First-principles data

Q: What does r²SCAN give for Ir4SiGe3 (space group R3)?
A: The elastic constant C44 is 71.66 GPa, the Poisson's ratio (Hill average) is 0.370, the longitudinal speed of sound in a polycrystal is 4.632 km/s, the transverse speed of sound in a polycrystal is 2.103 km/s and the elastic Debye temperature is 291.4 K.

Task: estimate the MACE-MPA-0 (machine-learned potential) result for Tl2CdSnTe4 (space group I-42m) (uniaxially strained by -1.5% along [110]).
Answer: energy relative to the unstrained cell 0.581 meV/atom and uniaxial stress, positive in tension -0.354 GPa

Task: estimate the GW (G₀W₀@PBE) result for ZnTe (zinc telluride) (space group F-43m).
Answer: calculated band gap 2.27 eV
Experiment gives it a band gap of 2.26 eV (cubic, 300 K).

Q: What does LDA give for NiMnV2O7 (space group C2)?
A: The calculated band gap is 0.00 eV.

Task: estimate the MACE-MPA-0 (machine-learned potential) result for Co2PtNi9 (space group P4/mmm).
Answer: volume 11.4 Å³ per atom

Task: estimate the GGA-PBE result for Ag4CuInSn2 (space group Pm).
Answer: energy of formation 0.04 eV per atom

Q: What does SevenNet-0 (machine-learned potential) give for L12 TiNi3 (space group Pm-3m) (remark: without LO-TO splitting)?
A: The top optical phonon is 254 cm⁻¹.

Task: estimate the GGA-PBEsol result for Hf5MoC4 (space group P-3m1) (at p = 6 GPa).
Answer: change in volume -3.490 %

Task: estimate the PET-MAD-S 1.6 (machine-learned potential) result for millerite (NiS) (space group R3m) (+2% biaxial strain in the (0001) plane).
Answer: energy relative to the unstrained cell 6.799 meV/atom and mean in-plane stress, positive in tension 3.744 GPa

Q: What does LDA give for Ge2SSe (space group Pmc21) (+3% biaxial strain in the (001) plane)?
A: The energy relative to the unstrained cell is 11.35 meV/atom and the mean in-plane stress, positive in tension is 2.955 GPa.

Q: What does MACE-MPA-0 (machine-learned potential) give for Cd2SbTaAs4 (space group Pmm2)?
A: The volume is 28.7 Å³ per atom.

Task: estimate the GGA-PBEsol result for HfV3O8 (space group Pm).
Answer: volume 16.4 Å³ per atom

Task: estimate the GW (G₀W₀@PBE) result for cubic zirconia (space group Fm-3m).
Answer: calculated band gap 4.72 eV
Experiment gives ZrO2 (Fm-3m) a band gap of 5.8 eV (cubic fluorite, indirect).

Task: estimate the LAK result for Mg3CdZn2O6 (space group Cm).
Answer: mean electron mass 0.30 electron masses

Q: What does HSEsol give for KLiTe (space group P4/nmm) (-1.5% biaxial strain parallel to (001))?
A: The calculated band gap is 3.27 eV.

Task: estimate the PBE0 result for SnSi2C3 (space group Imm2).
Answer: calculated smallest direct gap 2.695 eV

Q: What does PET-OMat-S (machine-learned potential) give for Mo4InSe8 (space group F-43m) (uniaxially strained by -1.5% along [110])?
A: The energy relative to the unstrained cell is 1.551 meV/atom and the uniaxial stress, positive in tension is -1.467 GPa.

Q: What does LDA give for HfSnO4 (space group Cmmm) (uniaxially strained by +3% along [100])?
A: The calculated band gap is 1.84 eV.

Task: estimate the GGA-PBEsol result for CuCoAl (space group Pmmm) (in the CuRhAl lattice).
Answer: longitudinal speed of sound in a polycrystal 4.952 km/s, transverse speed of sound in a polycrystal 2.934 km/s and elastic Debye temperature 386.3 K

Task: estimate the GGA-PBE result for VN (vanadium nitride) (space group P6_3/mmc).
Answer: density 6.299 g/cm³, mean distance to the nearest neighbour 2.054 Å, lattice constant a 2.770 Å, lattice constant c 5.153 Å and shortest distance from V to another atom 2.054 Å
Experimentally, VN (B1 rock-salt, Fm-3m) has a density of 6.04 g/cm³ (directly measured, not X-ray).

Task: estimate the PET-OMat-S (machine-learned potential) result for AlIn2N3 (space group Cc).
Answer: volume 14.0 Å³ per atom

Q: What does GGA-PBEsol give for Cd2PtZn (space group P4/mmm)?
A: The density is 11.67 g/cm³, the mean distance to the nearest neighbour is 2.818 Å, the lattice constant c is 5.662 Å and the mean distance from the Cd site to its 10 nearest neighbours is 2.843 Å.

Task: estimate the PW91 result for GeSiO4 (space group Cmmm).
Answer: hole mass (harmonic mean over directions) 1.325 m_e, shear modulus (Hill average) 158.9 GPa, Young's modulus (Hill average) 392.6 GPa, Poisson's ratio (Hill average) 0.235, longitudinal speed of sound in a polycrystal 9.475 km/s and transverse speed of sound in a polycrystal 5.576 km/s

Q: What does GGA-PBEsol give for CoSe (cobalt(II) selenide) (space group P6_3/mmc)?
A: The lowest optical phonon at the zone centre (negative if imaginary) is 100.2 cm⁻¹.